When Tl-substituted SiGe (F-43m, Ge-site dopant fraction 6.25%, dopant concentration 1.5×10²¹ cm⁻³) (ordered alloy, neutral dopants in a periodic supercell, undoped r2SCAN lattice parameters, without SOC) is calculated with TASK on r2SCAN geometries (remark: not checked against measurements), the unfolded spectral weight at the Fermi level is 66 %, the Tl-derived fraction of the band at the Fermi level EF is 12 % and the percentage contribution of the replaced atom to the undoped band at the Fermi level is 3.8 %.
We ran r2SCAN on Fd-3m Si_(1−x)Tl_x with x = 1.56% (7.7×10²⁰ substitutional Tl atoms per cm³) (periodic dopants in charge state q = 0, undoped lattice parameters from r2SCAN, w/o SOC) (remark: not checked against measurements) and found that its unfolded spectral weight at the Fermi level is 66 %, its Tl-derived fraction of the band at the Fermi level EF is 12 % and its percentage contribution of the replaced atom to the undoped band at the Fermi level is 1.6 %.
When a 3C-SiC crystal (F-43m) with 3.0×10²¹ boron atoms per cubic centimeter incorporated on 6.25% of its carbon sites (periodic dopants in charge state q = 0, undoped lattice parameters from r2SCAN, w/o SOC) is calculated with TASK on r2SCAN geometries (remark: not checked against measurements), the unfolded spectral weight at the Fermi level is 57 %, the B-derived fraction of the band at the Fermi level EF is 18 % and the percentage contribution of the replaced atom to the undoped band at the Fermi level is 4.5 %.
When Fd-3m Si_(1−x)Te_x with x = 1.85% (9.2×10²⁰ substitutional Te atoms per cm³) (periodic dopants in charge state q = 0, undoped lattice parameters from r2SCAN, w/o SOC) is calculated with LAK on r2SCAN geometries (remark: not checked against measurements), the unfolded spectral weight at the Fermi level is 67 %, the Te-derived fraction of the band at the Fermi level EF is 15 % and the percentage contribution of the replaced atom to the undoped band at the Fermi level is 1.9 %.
When heavily doped InGaZnO4 (R3m) in which 1.4×10²¹ tungsten atoms per cm³ replace 11.1% of the indium atoms (crystalline, Ga and Zn in distinct layers, ordered neutral dopants, lattice constants fixed at pristine r2SCAN values, dopant site symmetry m, SOC neglected) is calculated with LAK on r2SCAN geometries (remark: not checked against measurements; dopant states pin the Fermi level, so the carrier count is an estimate), the spectral weight kept by the unfolded band (conduction band, at the level that 0.5 electrons per dopant would reach) is 82 %, the share of the band on W (conduction band, at the level that 0.5 electrons per dopant would reach) is 12 % and the share of the band on the replaced atom before doping (conduction band, at the level that 0.5 electrons per dopant would reach) is 3.0 %.
We ran TASK on r2SCAN geometries on the 4H polytype of SiC (P6₃mc) in which arsenic occupies 0.781% of the carbon sites (3.8×10²⁰ dopants per cm³) (periodic neutral impurity centers of 3m symmetry, hexagonal site with a first shell of 4 Si, pristine r2SCAN lattice vectors, non-SOC calculation) (remark: not checked against measurements; another form is close in energy, and other methods may prefer it) and found that its unfolded spectral weight at the Fermi level is 69 %, its As-derived fraction of the band at the Fermi level EF is 1.8 % and its percentage contribution of the replaced atom to the undoped band at the Fermi level is 0.2 %.
When In-substituted SiGe (F-43m, Ge-site dopant fraction 6.25%, dopant concentration 1.5×10²¹ cm⁻³) (ordered alloy, neutral dopants in a periodic supercell, undoped r2SCAN lattice parameters, without SOC) is calculated with LAK on r2SCAN geometries (remark: not checked against measurements), the unfolded spectral weight at the Fermi level is 68 %, the In-derived fraction of the band at the Fermi level EF is 11 % and the percentage contribution of the replaced atom to the undoped band at the Fermi level is 3.6 %.
When Fd-3m Si_(1−x)Te_x with x = 1.56% (7.7×10²⁰ substitutional Te atoms per cm³) (periodic dopants in charge state q = 0, undoped lattice parameters from r2SCAN, w/o SOC) is calculated with r2SCAN (remark: not checked against measurements; the band is ill-defined at some k-points), the unfolded spectral weight at the Fermi level is 63 %, the Te-derived fraction of the band at the Fermi level EF is 11 % and the percentage contribution of the replaced atom to the undoped band at the Fermi level is 1.6 %.
We ran TASK on r2SCAN geometries on Bi-substituted SiGe (F-43m, 3.12% Bi occupancy on the Si site, 7.3×10²⁰ cm⁻³) (ordered alloy, neutral dopants in a periodic supercell, undoped r2SCAN lattice parameters, without SOC) (remark: not checked against measurements; the band is ill-defined at some k-points) and found that its unfolded spectral weight at the Fermi level is 57 %, its Bi-derived fraction of the band at the Fermi level EF is 8.6 % and its percentage contribution of the replaced atom to the undoped band at the Fermi level is 1.5 %.
When V-substituted 2H-MoSe2 (P63/mmc, 3.12% of Mo replaced, N_V = 5.0×10²⁰ cm⁻³) (ordered uncharged dopants in a bulk layered crystal, r2SCAN+rVV10-optimized lattice of the undoped material, spin-orbit effects ignored) is calculated with TASK on r2SCAN+rVV10 geometries (remark: not checked against measurements), the unfolded spectral weight at the Fermi level is 69 %, the V-derived fraction of the band at the Fermi level EF is 12 % and the percentage contribution of the replaced atom to the undoped band at the Fermi level is 2.2 %.
We ran r2SCAN on Si:In (Fd-3m, 3.12 at.% substitutional, N_In = 1.5×10²¹ cm⁻³) (periodic dopants in charge state q = 0, undoped lattice parameters from r2SCAN, w/o SOC) (remark: not checked against measurements) and found that its unfolded spectral weight at the Fermi level is 63 %, its In-derived fraction of the band at the Fermi level EF is 14 % and its percentage contribution of the replaced atom to the undoped band at the Fermi level is 3.1 %.
When zinc-doped P6₃mc GaN with 1.39% substitution on the gallium sublattice (6.1×10²⁰ dopant atoms/cm³) (periodic dopants in charge state q = 0, undoped lattice parameters from r2SCAN, w/o SOC) is calculated with LAK on r2SCAN geometries (remark: not checked against measurements), the unfolded spectral weight at the Fermi level is 60 %, the Zn-derived fraction of the band at the Fermi level EF is 6.2 % and the percentage contribution of the replaced atom to the undoped band at the Fermi level is 0.3 %.
We ran TASK on r2SCAN+rVV10 geometries on 2H-MoSe2 (P63/mmc) with a substitutional P_Se density of 6.7×10²⁰ cm⁻³ (2.08% of the Se sublattice) (ordered uncharged dopants in a bulk layered crystal, r2SCAN+rVV10-optimized lattice of the undoped material, spin-orbit effects ignored) (remark: not checked against measurements) and found that its unfolded spectral weight at the Fermi level is 69 %, its P-derived fraction of the band at the Fermi level EF is 6.5 % and its percentage contribution of the replaced atom to the undoped band at the Fermi level is 0.5 %.
When 2H-WS2 (P63/mmc) with a substitutional N_S density of 5.7×10²⁰ cm⁻³ (1.56% of the S sublattice) (ordered uncharged dopants in a bulk layered crystal, r2SCAN+rVV10-optimized lattice of the undoped material, spin-orbit effects ignored) is calculated with LAK on r2SCAN+rVV10 geometries (remark: not checked against measurements), the unfolded spectral weight at the Fermi level is 54 %, the N-derived fraction of the band at the Fermi level EF is 9.5 % and the percentage contribution of the replaced atom to the undoped band at the Fermi level is 0.5 %.
When Si (Fd-3m) with Te on 3.12% of the Si sites (1.5×10²¹ cm⁻³) (periodic array of neutral dopants, at the undoped r2SCAN lattice, no spin-orbit coupling) is calculated with r2SCAN (remark: not checked against measurements), the unfolded spectral weight at the Fermi level is 68 %, the Te-derived fraction of the band at the Fermi level EF is 14 % and the percentage contribution of the replaced atom to the undoped band at the Fermi level is 3.1 %.
When hexagonal ZnO (P63mc) with H substituting for 6.25% of the O atoms (2.6×10²¹ cm⁻³) (ordered neutral dopants, r2SCAN lattice parameters of the pristine host, site symmetry 3m, spin-orbit coupling neglected) is calculated with LAK on r2SCAN geometries (remark: not checked against measurements; another form is close in energy, and other methods may prefer it), the unfolded spectral weight at the Fermi level is 59 %, the H-derived fraction of the band at the Fermi level EF is 2.1 % and the percentage contribution of the replaced atom to the undoped band at the Fermi level is 3.5 %.
We ran TASK on r2SCAN geometries on Si-substituted InP (F-43m, P-site dopant fraction 6.25%, dopant concentration 1.2×10²¹ cm⁻³) (periodically arranged neutral impurities, cell dimensions from r2SCAN+rVV10 for the undoped crystal, no spin-orbit interaction) (remark: not checked against measurements) and found that its unfolded spectral weight at the Fermi level is 67 %, its Si-derived fraction of the band at the Fermi level EF is 11 % and its percentage contribution of the replaced atom to the undoped band at the Fermi level is 4.6 %.
When Fd-3m Ge_(1−x)P_x with x = 0.781% (3.4×10²⁰ substitutional P atoms per cm³) (non-SOC calculation, ordered array of neutral impurities, host at its undoped r2SCAN lattice constants, conduction band edge defined at L) is calculated with LAK on r2SCAN geometries (remark: not checked against measurements), the unfolded spectral weight at the Fermi level is 63 %, the P-derived fraction of the band at the Fermi level EF is 6.3 % and the percentage contribution of the replaced atom to the undoped band at the Fermi level is 0.8 %.
When Sn-substituted InAs (F-43m, In-site dopant fraction 6.25%, dopant concentration 1.1×10²¹ cm⁻³) (periodically arranged neutral impurities, cell dimensions from r2SCAN+rVV10 for the undoped crystal, no spin-orbit interaction) is calculated with LAK on r2SCAN geometries (remark: not checked against measurements), the unfolded spectral weight at the Fermi level is 67 %, the Sn-derived fraction of the band at the Fermi level EF is 14 % and the percentage contribution of the replaced atom to the undoped band at the Fermi level is 3.3 %.
We ran HSE06 on r2SCAN geometries on Tl-substituted SiGe (F-43m, Si-site dopant fraction 6.25%, dopant concentration 1.5×10²¹ cm⁻³) (ordered alloy, neutral dopants in a periodic supercell, undoped r2SCAN lattice parameters, without SOC) (remark: not checked against measurements) and found that its unfolded spectral weight at the Fermi level is 62 %, its Tl-derived fraction of the band at the Fermi level EF is 10 % and its percentage contribution of the replaced atom to the undoped band at the Fermi level is 2.5 %.
We ran LAK on r2SCAN geometries on Si-substituted InP (F-43m, In-site dopant fraction 6.25%, dopant concentration 1.2×10²¹ cm⁻³) (periodically arranged neutral impurities, cell dimensions from r2SCAN+rVV10 for the undoped crystal, no spin-orbit interaction) (remark: not checked against measurements) and found that its unfolded spectral weight at the Fermi level is 68 %, its Si-derived fraction of the band at the Fermi level EF is 9.3 % and its percentage contribution of the replaced atom to the undoped band at the Fermi level is 3.6 %.